* K2Au2SeS5 in C2: revM11 theoretical smallest direct gap 7.688 eV